First-principles data

formula & space group & case & theory & remark & result \\
\hline
In$_{3}$GaP$_{4}$ & Amm2 & - & PBE+D3(BJ) & - & formation energy -0.23 eV per atom \\
inverse spinel MgGa$_{2}$O$_{4}$ & Imma & neutral Ga vacancy (4-fold site), 28 atoms per supercell & r2SCAN meta-GGA & - & mean outward shift of the defect site's first shell of neighbours 0.205 Å; largest shift of a host atom 0.214 Å \\
TiPtCuAl$_{3}$ & Amm2 & - & MACE-MPA-0 (machine-learned potential) & - & formation energy -0.56 eV per atom \\
WMoCuAl$_{5}$ & P4/mmm & substitutional Co impurity at the Cu site, sublattice concentration 1/4 & SevenNet-0 (machine-learned potential) & - & substitution energy -0.17 eV \\
AgCuIn4 & I422 & - & PET-OMAD-S (machine-learned potential) & - & formation energy -0.02 eV per atom \\
Heusler CrFe$_{2}$Al (110) & - & slab thickness = 7.9 Å & DFT (PBEsol) & doubtful & mean distance to the nearest neighbour 2.334 Å; distance between the film's outermost nuclei 6.469 Å; shortest distance between two atoms 2.297 Å \\
HfWN & P31m & substitutional P impurity at the N site (site 2 of 2), sublattice concentration 1/9 & WC & doubtful: it includes the strain energy of another functional's geometry & substitution energy 2.98 eV \\
Cs$_{3}$TeH & Pm$\bar{3}$m & - & PBE+D3(BJ) & - & volume 41.0 Å³ per atom \\
Cd4S3Te & R-3m & (11-20) surface, 3.9 Å film & DFT (PBEsol) & - & electron affinity 4.17 eV \\
Fe$_{3}$Co (100) & Pmma & slab thickness = 4.0 Å & DFT (PBEsol) & - & work function 4.86 eV \\
ZnCdBi$_{4}$O$_{12}$ & Pm & - & r2SCAN meta-GGA & - & mean distance from Zn to its 6 nearest neighbours 2.168 Å; mean distance from Cd to its 6 nearest neighbours 2.303 Å \\
Cs2TeSe4 & C2/m & - & DFT (PBEsol) & - & volume 34.5 Å³ per atom \\
SrCd$_{2}$Sb$_{2}$ (11$\bar{2}$0) & P$\bar{3}$m1 & slab thickness = 7.1 Å & PET-MAD-S 1.6 (machine-learned potential) & - & surface energy 0.58 J/m² \\
Mg$_{4}$ZnO$_{5}$ & R$\bar{3}$m & substitutional Au impurity at the Mg site (site 2 of 2), sublattice concentration 1/16 & DFT (PBE) & - & lattice constant a 3.037 Å; lattice constant c 37.34 Å; mean distance from the doped site to its 6 nearest neighbours 2.300 Å; change in volume per atom 2.725 % \\
Hf$_{4}$S$_{5}$Se$_{3}$ & Cm & freestanding sheet, 1L & r2SCAN+D3(BJ) & - & mean distance to the nearest neighbour 2.563 Å; height between the outermost atoms 3.319 Å; lattice constant a 3.677 Å; lattice constant b 12.70 Å \\
InGaSSe & P6$_{3}$mc & freestanding sheet, number of layers: 2 & PBE+D3(BJ) & - & cleavage energy 0.30 J/m² \\